Computed values

Calculations on Sr2Mg2SiSn [P2_1/m] (constrained to the Sr2Mg2SiGe lattice) with OFR2 yield a calculated band gap of 0.00 eV.
Calculations on Ge2TeS3 [C2] with HSE06 hybrid DFT yield a calculated band gap of 2.62 eV.
Calculations on PtRhV4 [F-43m] ((001) biaxial strain, ε = +3.6%) with MS-B86bl yield a calculated band gap of 0.00 eV.
Calculations on Pd2TeSeS2 [P1] (+1% biaxial strain in the (001) plane) with DFT-LDA (remark: doubtful: the gap is so narrow that the bands may be crossed or inverted) yield a calculated band gap of 0.10 eV.
With HSE03, we obtain for Ni3CuFe [Imm2] a calculated band gap of 0.00 eV.
Calculations on In3BN3Sb [P3m1] with HSE06 hybrid DFT yield a calculated band gap of 0.00 eV.
With evGW0@r2SCAN, we obtain for chalcopyrite AgAlS2 [I-42d] (+1.5% shear strain between [110] and [001]) a calculated band gap of 3.41 eV. Experimentally, unstrained AgAlS2 (chalcopyrite, I-42d) has a band gap of 3.13 eV.
Calculations on Pb5S2Se2Te [C2/m] with GW (G₀W₀@HSE06) yield a calculated band gap of 0.86 eV.
With RS-DDH, we obtain for C26H10F4S4 [P2_1/c] (at a pressure of 0.5 GPa) a calculated band gap of 3.29 eV.
With HSE06 hybrid DFT, we obtain for InCuBr4 [C2/m] (remark: doubtful: the differences between the cells may be largely numerical noise or rounding) a calculated band gap of 1.01 eV.
With HSE06+D3, we obtain for C18H4F4N4S4 [P-1] (at a pressure of 4.5 GPa) a calculated band gap of 1.55 eV.
With HSE06 hybrid DFT, we obtain for Co2MoTi3Si2Ge [Pm] a calculated band gap of 0.00 eV.
With TASK, we obtain for W2MoSe3STe2 [P1] (Cm order with 17% unlike pairs) (remark: doubtful: the k-points may have missed a band edge, or a crossing of bands) a calculated band gap of 1.39 eV.
With HSE06 hybrid DFT, we obtain for KHgCl3 [Pm-3m] (remark: doubtful) a calculated band gap of 0.67 eV.
With HSE06 hybrid DFT, we obtain for PbTaBa2O6 [P4/mmm] a calculated band gap of 0.00 eV.
With DD-RSH-CAM, we obtain for GaAlSe3 [Cmc21] (+1% uniaxial strain along [001]) a calculated band gap of 2.03 eV.
With RS-DDH, we obtain for TeSe3O [P1] (at 4 GPa) a calculated band gap of 1.01 eV.
Calculations on C2N2S3 [Pnma] (at a pressure of 4 GPa) with HSE06+D3 yield a calculated band gap of 3.43 eV.
Calculations on PbCuLa3S7 [P6_3] with r2SCAN+SOC yield a calculated band gap of 1.11 eV.
With rVV10, we obtain for VS2H [R3m] (constrained to the NbS2H lattice) a calculated band gap of 0.34 eV.
With HSE06+D3(BJ), we obtain for TiW2S2Se4 [P3m1] a calculated band gap of 0.00 eV.
Calculations on CSe2 [P42/mnm] (started as P41212) with rVV10 yield a calculated band gap of 1.56 eV.
Calculations on WNa4O5 [I4] with DD-PBE0 yield a calculated band gap of 6.88 eV.
Calculations on LuLaS3 [Pnma] with DFT (PBEsol) yield a calculated band gap of 2.09 eV.
With HISS, we obtain for Sn2Pb4Se5Te [P3m1] (+3.6% [1-100]/[11-20] shear strain) a calculated band gap of 0.19 eV.
Calculations on silver aluminum selenide [Pna2_1] (constrained to the AgAlS2 lattice) with DD-RSH-CAM (remark: doubtful: a control may not isolate what it is meant to, or may not be quite as described) yield a calculated band gap of 3.44 eV. In the lab, unstrained AgAlSe2 (chalcopyrite, I-42d) shows a band gap of 2.55 eV.
With r2SCAN+rVV10, we obtain for carbon dioxide [P4_2/mnm] a calculated band gap of 7.08 eV.
Calculations on CuPt5 [Amm2] with DFT (PBEsol) yield a calculated band gap of 0.00 eV.
Calculations on Sc3S4 [Cmmm] with SCAN yield a calculated band gap of 0.00 eV.
With DFT (PBEsol), we obtain for AgScTe2 [P3m1] a calculated band gap of 0.37 eV.
With PBE0-1/3, we obtain for CdAl4SbAs3Se [Pm] (+2.25% biaxial strain in the (100) plane, other dimensions held) a calculated band gap of 2.60 eV.
Calculations on Ga3Al5Co6 [Pm] (ordered Pm structure with 42% unlike-atom pairs) with r2SCAN+rVV10 yield a calculated band gap of 0.00 eV.